Simulation summary

Ga4AlSb5 (Cm, monoclinic), neutral Sb vacancy (site 5 of 5), 30-atom supercell / PBEsol+D3 (remark: doubtful: the moment doesn't fit the electron count, so bands are partly filled on this k-mesh) / net μ_spin per cell 0.555 Bohr magnetons / highest spin magnetic moment among all atomic sites 0.111 Bohr magnetons
RbAu (Pm-3m, cubic), Cd-for-Au substitution, 1 out of 16 / HSE03 (remark: doubtful) / net μ_spin per cell 1 Bohr magnetons
Li3PS2Se2 (P-421m), neutral Li-on-Se antisite, 32-atom cell / DFT-LDA (remark: doubtful) / net μ_spin per cell 0.333 Bohr magnetons / highest spin magnetic moment among all atomic sites 0.045 Bohr magnetons
Ge (P-3m1, trigonal), neutral Ge vacancy, 36-atom supercell / DFT-LDA / net μ_spin per cell 0.000 Bohr magnetons / highest spin magnetic moment among all atomic sites 0.000 Bohr magnetons
In4P3As (P1, triclinic), Pb-for-In substitution (site 1 of 4), 1 out of 16 / r2SCAN+rVV10 (remark: doubtful: the moment doesn't fit the electron count, so bands are partly filled on this k-mesh) / net μ_spin per cell 0.828 Bohr magnetons / highest spin magnetic moment among all atomic sites 0.099 Bohr magnetons
Na4SeSO8 (F222), neutral Na interstitial, 28-atom cell / MS2 / net μ_spin per cell 1 Bohr magnetons / highest spin magnetic moment among all atomic sites 0.289 Bohr magnetons
InGa3S4 (P3m1), Cd substituting for In, 1 in 4 / rev-vdW-DF2 (remark: doubtful) / net μ_spin per cell 0.126 Bohr magnetons / highest spin magnetic moment among all atomic sites 0.014 Bohr magnetons
Fe2Se3O9 (P6_3/m, hexagonal), neutral Fe vacancy, 28-atom supercell / GGA-PBEsol (remark: not the ground state) / net μ_spin per cell 6 Bohr magnetons / highest spin magnetic moment among all atomic sites 1.901 Bohr magnetons
CuPt-ordered GaAlAs2 (R3m), neutral Ga-on-As antisite (next to 1 Al and 3 Ga), 64-atom cell / HSE06@PBE / net μ_spin per cell 1.999 Bohr magnetons / highest spin magnetic moment among all atomic sites 0.178 Bohr magnetons
ZnBi2Se4, As-for-Se substitution (next to 3 Zn) in a sheet, 25% As doping / r²SCAN (remark: doubtful) / net μ_spin per cell 0.113 Bohr magnetons / highest spin magnetic moment among all atomic sites 0.024 Bohr magnetons
KCrAs2S7 (C2), Te substituting for S (site 1 of 4), 1 in 21 / GGA-PBE / net μ_spin per cell 9 Bohr magnetons / highest spin magnetic moment among all atomic sites 2.542 Bohr magnetons
Ga4SnSiO10 (Amm2), N substituting for O (site 2 of 6), 10% N / DFT-LDA / net μ_spin per cell 1 Bohr magnetons / highest spin magnetic moment among all atomic sites 0.280 Bohr magnetons
OsRuAs4 (P2/m, monoclinic), neutral As vacancy (next to 1 As, 2 Os and 1 Ru), 24-atom supercell / B3LYP (remark: doubtful) / net μ_spin per cell 0.000 Bohr magnetons / highest spin magnetic moment among all atomic sites 0.000 Bohr magnetons
CuAu-type InGaAs2, neutral In vacancy, 32-atom supercell / r²SCAN (remark: doubtful: the moment doesn't fit the electron count, so bands are partly filled on this k-mesh) / net μ_spin per cell 1.89 Bohr magnetons / highest spin magnetic moment among all atomic sites 0.149 Bohr magnetons
Ga2S2Te (I4_1md, tetragonal), Sn-for-Ga substitution, 1 out of 12 / GGA-PBEsol / net μ_spin per cell 1 Bohr magnetons / highest spin magnetic moment among all atomic sites 0.179 Bohr magnetons
Li2TaNbO6 (R3, rhombohedral), Sn-for-Nb substitution, 1 out of 4 / GGA-PBE / net μ_spin per cell 1 Bohr magnetons / highest spin magnetic moment among all atomic sites 0.176 Bohr magnetons
SiC (Cm), Sb substituting for Si (site 3 of 4), 1 in 16 / r²SCAN / net μ_spin per cell 0.999 Bohr magnetons / highest spin magnetic moment among all atomic sites 0.165 Bohr magnetons
CdZn2O3 (P6_3mc, hexagonal), neutral Zn vacancy (site 1 of 2), 48-atom supercell / PBE+rVV10L (remark: doubtful: the moment doesn't fit the electron count, so bands are partly filled on this k-mesh) / net μ_spin per cell 1.722 Bohr magnetons / highest spin magnetic moment among all atomic sites 0.275 Bohr magnetons
YBi2O4Br (P4/mmm, tetragonal), Se-for-Br substitution, 1 out of 4 / GGA-PBE (remark: doubtful: the moment doesn't fit the electron count, so bands are partly filled on this k-mesh) / net μ_spin per cell 0.532 Bohr magnetons / highest spin magnetic moment among all atomic sites 0.128 Bohr magnetons
Mg2HgS2Se (P3m1, trigonal), Sb-for-Se substitution, 1 out of 4 / PBEsol+D3 (remark: doubtful: the moment doesn't fit the electron count, so bands are partly filled on this k-mesh) / net μ_spin per cell 0.539 Bohr magnetons / highest spin magnetic moment among all atomic sites 0.096 Bohr magnetons
In2GaAl2P5 (Cm, monoclinic), neutral Al vacancy (site 2 of 2), 30-atom supercell / DFT-LDA (remark: doubtful: the moment doesn't fit the electron count, so bands are partly filled on this k-mesh) / net μ_spin per cell 1.327 Bohr magnetons / highest spin magnetic moment among all atomic sites 0.390 Bohr magnetons
HfZrSi2O8 (I-4m2, tetragonal), Fe-for-Si substitution (site 2 of 2), 16.7% Fe doping / GGA-PBE (remark: doubtful: the run may have ended in a false, metastable or unconverged electronic or spin state) / net μ_spin per cell 2 Bohr magnetons / highest spin magnetic moment among all atomic sites 1.536 Bohr magnetons
Mg3Zn3S5Se (P3m1, trigonal), Sb-for-Zn substitution (site 1 of 3), 1 out of 12 / r2SCAN+rVV10 (remark: doubtful) / net μ_spin per cell 1 Bohr magnetons
BaPdF4 (I4/mcm), neutral H interstitial, 24-atom cell / GGA-PBE / net μ_spin per cell 1 Bohr magnetons / highest spin magnetic moment among all atomic sites 0.690 Bohr magnetons
SnGe4SiN8 (C2/m, monoclinic), Ga-for-Ge substitution (4-fold site), 1 out of 8 / HSE (remark: doubtful) / net μ_spin per cell 0.499 Bohr magnetons / highest spin magnetic moment among all atomic sites 0.101 Bohr magnetons
GaAl5N6 (R3), C substituting for N (site 4 of 4), 16.7% C / mBJ / net μ_spin per cell 1 Bohr magnetons / highest spin magnetic moment among all atomic sites 0.343 Bohr magnetons
TiSn2Se6 (P-3m1, trigonal), P-for-Se substitution (site 3 of 3), 1 out of 24 / PBE+D3(BJ) (remark: doubtful) / net μ_spin per cell 1.036 Bohr magnetons / highest spin magnetic moment among all atomic sites 0.059 Bohr magnetons
CeO2 (I4/mmm, tetragonal), N-for-O substitution, (001)-oriented, in-plane biaxial strain of +1.6%, 1 of 16 sites doped / GGA-PBE / net μ_spin per cell 1 Bohr magnetons / highest spin magnetic moment among all atomic sites 0.465 Bohr magnetons
β-Ge3N4 (P6_3/m, hexagonal), neutral N vacancy (site 1 of 2), 28-atom supercell / GGA-PBEsol (remark: doubtful) / net μ_spin per cell 0.481 Bohr magnetons / highest spin magnetic moment among all atomic sites 0.053 Bohr magnetons
In6Te3Se2S (P3m1, trigonal), Pb-for-In substitution (site 2 of 6), 1 out of 24 / PBE+D3 (remark: doubtful: the moment doesn't fit the electron count, so bands are partly filled on this k-mesh) / net μ_spin per cell 0.556 Bohr magnetons / highest spin magnetic moment among all atomic sites 0.112 Bohr magnetons
monoclinic LaNbO4, Ba-for-La substitution, 1 out of 4 / GGA-PBE / net μ_spin per cell 0.999 Bohr magnetons / highest spin magnetic moment among all atomic sites 0.078 Bohr magnetons
SiO2 (C2, monoclinic), neutral Si vacancy (site 1 of 3), 24-atom supercell / r2SCAN+D3(BJ) / net μ_spin per cell 4 Bohr magnetons / highest spin magnetic moment among all atomic sites 0.873 Bohr magnetons